DFT results

According to r²SCAN with semicore states, an O atom (bonded to 2 In and 1 Ga at 1.85 to 2.11 Å) in amorphous InGaZnO4 (cooled at 3 K/ps) (defect-free, quenched sample 4) (remark: such values missed their lab check; a learned potential made the glass) has a C_Q(¹⁷O) of 5.08 MHz.